{"compound": "Pt₂GeSn", "space_group": "Pmmn, #59", "system": "(001) facet, thickness t = 13.7 Å", "method": "DFT-HSE06", "remark": "doubtful: it includes the strain energy of another functional's geometry", "surface energy γ [J/m^2]": 0.90}
{"compound": "LaYCo₂", "space_group": "Amm2, #38", "system": "(010) facet, thickness t = 6.0 Å", "method": "DFT-HSE06", "remark": "doubtful: it includes the strain energy of another functional's geometry", "surface energy γ [J/m^2]": 1.21}
{"compound": "Ga3NAsSb", "space_group": "Imm2", "system": "(100) surface, 11.2 Å film", "method": "SevenNet-0 (machine-learned potential)", "surface energy γ [J/m^2]": 0.25}
{"compound": "NbCoNiAl", "space_group": "F-43m, #216", "system": "(110) facet, thickness t = 6.3 Å", "method": "PET-OMat-S (machine-learned potential)", "surface energy γ [J/m^2]": 1.87}
{"compound": "Rh2PdSn", "space_group": "I4/mmm", "system": "(100) surface, 8.1 Å film", "method": "PET-OMAD-S (machine-learned potential)", "surface energy γ [J/m^2]": 1.75}
{"compound": "Fe₂ZrSi₂", "space_group": "I4/mmm, #139", "system": "(100) facet, thickness t = 3.8 Å", "method": "DFT-r2SCAN", "remark": "doubtful: it includes the strain energy of another functional's geometry", "surface energy γ [J/m^2]": 2.22}
{"compound": "Fe", "space_group": "R-3m, #166", "system": "(0001) facet, thickness t = 13.5 Å", "expt.": "Fe (phase not stated): mean surface energy 2.1 J/m² (generally measured just below melting point)", "method": "DFT-PBEsol", "surface energy γ [J/m^2]": 3.15}
{"compound": "Cu₂Zn₃", "space_group": "Fdd2, #43", "system": "(100) facet, thickness t = 8.7 Å", "method": "vdW-DF-cx", "remark": "doubtful: it includes the strain energy of another functional's geometry", "surface energy γ [J/m^2]": 1.23}
{"compound": "SrAgCrTe₃", "space_group": "P2₁/m, #11", "system": "(010) facet, thickness t = 8.4 Å", "method": "r2SCAN+rVV10", "remark": "doubtful: it includes the strain energy of another functional's geometry", "surface energy γ [J/m^2]": 0.67}
{"compound": "Rh4Ni", "space_group": "I4/mmm", "system": "(101) surface, 7.9 Å film", "method": "DFT-r2SCAN", "surface energy γ [J/m^2]": 2.60}
{"compound": "MgZnSe₂", "space_group": "Pmc2₁, #26", "system": "(010) facet, thickness t = 21.3 Å", "method": "r2SCAN+D3(BJ)+SOC", "remark": "doubtful: it includes the strain energy of another functional's geometry", "surface energy γ [J/m^2]": 0.61}
{"compound": "LiBaBi", "space_group": "P6₃/mmc, #194", "system": "(11-20) facet, thickness t = 5.0 Å", "method": "revTPSS", "remark": "doubtful: it includes the strain energy of another functional's geometry", "surface energy γ [J/m^2]": 0.54}
{"compound": "PtS₂", "space_group": "Fd-3m, #227", "system": "(001) facet, thickness t = 12.5 Å", "method": "DFT (LDA)", "remark": "doubtful: it includes the strain energy of another functional's geometry", "surface energy γ [J/m^2]": 1.01}
{"compound": "FeCu₈", "space_group": "I4/mmm, #139", "system": "(001) facet, thickness t = 5.3 Å", "method": "DFT-r2SCAN", "remark": "not the ground state", "surface energy γ [J/m^2]": 1.76}
{"compound": "CaMgCu", "space_group": "P4/nmm, #129", "system": "(100) facet, thickness t = 16.9 Å", "method": "DFT-PBEsol", "surface energy γ [J/m^2]": 0.83}
{"compound": "Zr₄SnPN₂", "space_group": "P-6m2, #187", "system": "(11-20) facet, thickness t = 5.0 Å", "method": "SevenNet-0 (machine-learned potential)", "surface energy γ [J/m^2]": 1.38}
{"compound": "Mg₂Zr₂Ti", "space_group": "I4/mmm, #139", "system": "(110) facet, thickness t = 4.3 Å", "method": "PET-MAD-S 1.6 (machine-learned potential)", "surface energy γ [J/m^2]": 1.31}
{"compound": "CsCaBr3", "space_group": "Cmcm", "system": "(100) surface, 8.6 Å film", "method": "DFT-r2SCAN", "surface energy γ [J/m^2]": 0.32}
{"compound": "W₅Ag₂", "space_group": "C2/m, #12", "system": "(100) facet, thickness t = 9.2 Å", "method": "HSE12s", "remark": "doubtful: it includes the strain energy of another functional's geometry", "surface energy γ [J/m^2]": 1.42}
{"compound": "Ag₂CuAl", "space_group": "P4mm, #99", "system": "(110) facet, thickness t = 4.3 Å", "method": "DFT-r2SCAN", "surface energy γ [J/m^2]": 1.17}
{"compound": "BiPO₄", "space_group": "Cmcm, #63", "system": "(100) facet, thickness t = 10.5 Å", "method": "MACE-MPA-0+D3(BJ) (machine-learned potential)", "surface energy γ [J/m^2]": 0.64}
{"compound": "ZrO₂", "space_group": "C2/m, #12", "system": "(010) facet, thickness t = 16.3 Å", "expt.": "ZrO2 (phase not stated): mean surface energy 0.6 J/m²", "method": "rigid-ion Morse (force field)", "surface energy γ [J/m^2]": 2.39}
{"compound": "Pt₄Pd₃", "space_group": "Immm, #71", "system": "(100) facet, thickness t = 4.1 Å", "method": "DFT-PBEsol", "surface energy γ [J/m^2]": 2.29}
{"compound": "Ta₅W₄Pt", "space_group": "P4/mmm, #123", "system": "(110) facet, thickness t = 6.9 Å", "method": "EAM (force field)", "surface energy γ [J/m^2]": 2.16}